Computed values

- a-HfO<sub>2</sub> (6.7 OH/nm²), recoil ejection of Hf from the surface, Hf bonded to 7 O atoms of the slab and 4.27 Å lower than the highest atom, initial velocity along the outward normal, 1.19 nm² supercell, T = 0 K: r²SCAN+rVV10 on r²SCAN geometries (remark: not checked against measurements; a learned potential made the glass) ΔE for removal of neutral Hf to infinity (all atoms frozen) 24.96 eV
- (110)-oriented aluminum with 1.1 × 10¹⁴ fluorine atoms/cm² added to its bare surface, recoil ejection of F from the surface, outward normal impulse on an outermost fluorine atom bound to 1 surface aluminum atom, 0.90 nm² simulation cell at 0 K: PBEsol on r²SCAN geometries (remark: the same calculation in r2SCAN missed its lab check on differences between elements' cohesive energies) ΔE for removal of neutral F to infinity (all atoms frozen) 5.74 eV
- α-phase MoO<sub>3</sub>(010), bare, recoil ejection of O from the surface, O bonded to 2 Mo atoms of the slab and 1.95 Å lower than the highest atom, initial velocity along the outward normal, 1.29 nm² supercell, T = 0 K: r²SCAN+rVV10 on r²SCAN geometries (remark: not checked against measurements) ΔE for removal of neutral O to infinity (all atoms frozen) 7.29 eV
- originally bare wurtzite ZnO(10-10) on which O has been replaced by 2 F at 0.7 per nm², recoil ejection of Zn from the surface, kick along the outward normal to Zn, 2 Zn-O and 2 Zn-F bonds to the surface, 1.36 Å below the highest atom, 1.34 nm² cell at 0 K: r2SCAN (remark: not checked against measurements) ΔE for removal of neutral Zn to infinity (all atoms frozen) 7.66 eV
- fluorinated bixbyite Y2O3(111), with 9.3 F per nm², recoil ejection of O from the surface, kick along the outward normal to the O atom, which has 3 O-Y bonds to the surface and lies 0.35 Å below the highest atom, 1.94 nm² cell at 0 K: r2SCAN (remark: not checked against measurements) ΔE for removal of neutral O to infinity (all atoms frozen) 9.91 eV
- (110)-oriented molybdenum with 4.8 × 10¹⁴ hydrogen atoms/cm² added to its bare surface, recoil ejection of MoH from the surface, outward-normal kick to the whole MoH group incl. shared ligands, 10 Mo-Mo, 1 Mo-H and 2 H-Mo bonds to the surface, Mo 1.10 Å below the highest atom, 0.84 nm² cell, 0 K: r2SCAN (remark: this method missed its lab check on differences between elements' cohesive energies) unrelaxed removal energy of neutral MoH (all atoms fixed) 8.61 eV
- rearranged form of amorphous InGaZnO4 with OH, then modified (OH replaced by Cl: 3.4 per nm²), recoil ejection of Zn from the surface, kick along the outward normal to the Zn atom, which has 3 Zn-O and 1 Zn-Cl bonds to the surface and lies 1.79 Å below the highest atom, 1.16 nm² cell at 0 K: RPBE on r²SCAN geometries (remark: not checked against measurements; a learned potential made the glass) ΔE for removal of neutral Zn to infinity (all atoms frozen) 5.92 eV
- HF-treated Si(110) (starting termination of one H per top Si, uptake of 2.4 HF per nm²), recoil ejection of SiF3 from the surface, whole SiF<sub>3</sub> group kicked along the outward surface normal, 1 Si–Si bond to the surface, group's Si atom 0.95 Å below the topmost atom, 1.25 nm² cell, 0 K: PBEsol on r²SCAN geometries (remark: the same calculation in r2SCAN missed its lab check on differences between elements' cohesive energies) unrelaxed removal energy of neutral SiF<sub>3</sub> (all atoms fixed) 3.20 eV
- chlorinated α-Al2O3(0001), with 5.1 terminal Cl and 5.1 bridging OH per nm², recoil ejection of AlCl from the surface, kick along the outward normal to the group fragment of 1 Al and 1 Cl as a whole, which has 3 Al-O bonds to the surface and whose Al lies 2.09 Å below the highest atom, 1.37 nm² cell at 0 K: r²SCAN+rVV10 on r²SCAN geometries (remark: not checked against measurements) frozen-atom removal energy (to take neutral fragment of 1 Al and 1 Cl far away with every atom frozen) 11.25 eV
- half-monolayer O on W(110), (2×1) structure with O in threefold-coordinated hollow sites, recoil ejection of WO from the surface, kick along the outward normal to the group WO as a whole with ligands that it shared with its neighbours, which has 10 W-W and 2 O-W bonds to the surface and whose W lies 1.20 Å below the highest atom, 1.13 nm² cell at 0 K: RPBE on r²SCAN geometries (remark: the same calculation in r2SCAN missed its lab check on differences between elements' cohesive energies) unrelaxed removal energy of neutral WO (all atoms fixed) 10.49 eV
- clean TiN(100) surface after addition of 8.4 F/nm², recoil ejection of TiF from the surface, TiF recoiling as a unit along the outward normal, bound to the surface by 5 Ti–N bonds, its Ti initially 1.77 Å below the uppermost atom, 0.71 nm² supercell at 0 K: r2SCAN (remark: not checked against measurements) unrelaxed removal energy of neutral TiF (all atoms fixed) 8.25 eV
- Si<sub>0.5</sub>Ge<sub>0.5</sub>(100)-2×1:H (one per dimer atom) after H→F exchange at 0.8 per nm², recoil ejection of SiF from the surface, outward-normal kick to the whole SiF group, 2 Si-Si and 1 Si-Ge bonds to the surface, Si 1.57 Å below the highest atom, 1.22 nm² cell, 0 K: HSE06 on r²SCAN geometries (remark: not checked against measurements) unrelaxed removal energy of neutral SiF (all atoms fixed) 6.32 eV
- trimethylsilylated α-cristobalite SiO<sub>2</sub>(101) (2.4 OSiMe3/nm², 2.4 OH/nm²), recoil ejection of OH from the surface, OH recoiling as a unit along the outward normal, bound to the surface by 1 O–Si bond, its O initially 4.38 Å below the uppermost atom, 1.63 nm² supercell at 0 K: RPBE on r²SCAN geometries (remark: not checked against measurements) unrelaxed removal energy of neutral OH (all atoms fixed) 5.58 eV
- (111)-oriented copper with 4.6 × 10¹⁴ oxygen atoms/cm² added to its bare surface, recoil ejection of CuO from the surface, kick along the outward normal to the group CuO as a whole with ligands that it shared with its neighbours, which has 9 Cu-Cu and 2 O-Cu bonds to the surface and whose Cu lies 1.10 Å below the highest atom, 0.66 nm² cell at 0 K: RPBE on r²SCAN geometries (remark: the same calculation in r2SCAN missed its lab check on differences between elements' cohesive energies) unrelaxed removal energy of neutral CuO (all atoms fixed) 4.72 eV
- fluorinated monoclinic ZrO<sub>2</sub>(001) with 7.5 bridging F per nm², recoil ejection of ZrF2 from the surface, ZrF<sub>2</sub> with its shared ligands kicked outward normal to the surface, its Zr bonded to 4 surface O atoms and its F atoms making 2 bonds to surface Zr, Zr 1.14 Å under the uppermost atom, 1.07 nm², 0 K: RPBE on r²SCAN geometries (remark: not checked against measurements) unrelaxed removal energy of neutral ZrF<sub>2</sub> (all atoms fixed) 14.48 eV
- (10-10) surface of GaN with one NH<sub>2</sub> bonded to each surface Ga and one H bonded to each surface N, recoil ejection of Ga(NH2) from the surface, Ga(NH<sub>2</sub>) recoiling as a unit along the outward normal, bound to the surface by 3 Ga–N bonds, its Ga initially 2.47 Å below the uppermost atom, 0.99 nm² supercell at 0 K: RPBE on r²SCAN geometries (remark: not checked against measurements) unrelaxed removal energy of neutral Ga(NH<sub>2</sub>) (all atoms fixed) 5.83 eV
- Cl-modified Ge(100) (3.1 Cl atoms/nm² added to the clean p(2×2) buckled-dimer surface), recoil ejection of GeCl from the surface, outward momentum normal to the surface imparted to the entire GeCl moiety, attached via 3 Ge–Ge bonds with its Ge lying 2.03 Å beneath the topmost atom, 1.28 nm² simulation cell, 0 K: r²SCAN+rVV10 on r²SCAN geometries (remark: the same calculation in r2SCAN missed its lab check on differences between elements' cohesive energies) unrelaxed removal energy of neutral GeCl (all atoms fixed) 4.94 eV
- rearranged form of bare β-Si3N4(0001), recoil ejection of Si from the surface, kick 50° from the outward normal at a random open azimuth to the Si atom, which has 3 Si-N bonds to the surface and lies 0.66 Å below the highest atom, 1.50 nm² cell at 0 K: PBEsol on r²SCAN geometries (remark: not checked against measurements) ΔE for removal of neutral Si to infinity (all atoms frozen) 13.82 eV
- bare bixbyite In2O3(111), recoil ejection of O from the surface, kick along the outward normal to the O atom, which has 4 O-In bonds to the surface and lies 1.36 Å below the highest atom, 1.78 nm² cell at 0 K: r²SCAN+rVV10 on r²SCAN geometries (remark: not checked against measurements) ΔE for removal of neutral O to infinity (all atoms frozen) 6.55 eV
- 1L MoS<sub>2</sub> + 2.9 Cl nm⁻², recoil ejection of Cl from the surface, Cl bonded to 2 Mo atoms of the slab and 4.29 Å lower than the highest atom, initial velocity along the outward normal, 1.40 nm² supercell, T = 0 K: RPBE on r²SCAN geometries (remark: not checked against measurements) ΔE for removal of neutral Cl to infinity (all atoms frozen) 2.80 eV
- MgO(100) with 2 F substituted for each O at 11.4 per nm², from the bare surface, recoil ejection of MgF4 from the surface, collective kick of the MgF<sub>4</sub> unit (shared ligands in) along the surface normal, outward, 1 Mg–F and 7 F–Mg bonds to the surface, Mg at −0.45 Å relative to the highest atom, 1.41 nm² cell, 0 K: PBEsol on r²SCAN geometries (remark: not checked against measurements; may be of another electronic state than r2SCAN's) unrelaxed removal energy of neutral MgF<sub>4</sub> (all atoms fixed) 17.39 eV
- (0001)-oriented ruthenium with 4.0 × 10¹⁴ oxygen atoms/cm² added to its bare surface, recoil ejection of Ru from the surface, outward normal kick, Ru site with 9 Ru-Ru and 1 Ru-O bonds to the surface, 1.13 Å down from the uppermost atom, 0.76 nm² surface cell at 0 K: r2SCAN (remark: this method missed its lab check on differences between elements' cohesive energies) ΔE for removal of neutral Ru to infinity (all atoms frozen) 8.68 eV
- zinc-blende ZnS(110), with one H2S for each top Zn, a third of them split into SH and H, recoil ejection of H2S from the surface, H<sub>2</sub>S recoiling as a unit along the outward normal, bound to the surface by 1 S–Zn bond, its S initially 0.76 Å below the uppermost atom, 1.22 nm² supercell at 0 K: r²SCAN+rVV10 on r²SCAN geometries (remark: not checked against measurements) unrelaxed removal energy of neutral H<sub>2</sub>S (all atoms fixed) 1.14 eV
- initially bare cubic TaN(100), then modified (N replaced by 3 Cl: 2.6 per nm²), recoil ejection of Cl from the surface, outward normal impulse on an outermost chlorine atom bound to 1 surface tantalum atom, 0.77 nm² simulation cell at 0 K: r²SCAN+rVV10 on r²SCAN geometries (remark: not checked against measurements; may be of another electronic state than r2SCAN's; r2SCAN probably overstates the slab's magnetism) ΔE for removal of neutral Cl to infinity (all atoms frozen) 4.66 eV
- clean (110) face of rutile SnO<sub>2</sub>, recoil ejection of Sn from the surface, Sn bonded to 5 O atoms of the slab and 1.59 Å lower than the highest atom, initial velocity along the outward normal, 1.29 nm² supercell, T = 0 K: RPBE on r²SCAN geometries (remark: not checked against measurements) ΔE for removal of neutral Sn to infinity (all atoms frozen) 12.48 eV
- bare NiSi(010), in the setting Pnma, whose b is the shortest axis, recoil ejection of Si from the surface, kick 25° from the outward normal at a random open azimuth to the Si atom, which has 4 Si-Ni and 1 Si-Si bonds to the surface and lies 0.01 Å below the highest atom, 1.13 nm² cell at 0 K: PBEsol on r²SCAN geometries (remark: not checked against measurements) ΔE for removal of neutral Si to infinity (all atoms frozen) 6.63 eV